Computed values

Compound; Symmetry; Case; Method; Remark; Shortest Pt-Pt distance (among the unstrained crystal's neighbours, at the highest stress) [Å]; Longest Pt-Pt distance (among the unstrained crystal's neighbours, at the highest stress) [Å]
platinum (Pt); Fm-3m; under uniaxial tension along [100], all other stress components relaxed; r2SCAN meta-GGA; "a lower, probably false magnetic state was set aside; past the first instability in r2SCAN"; 2.6; 3.15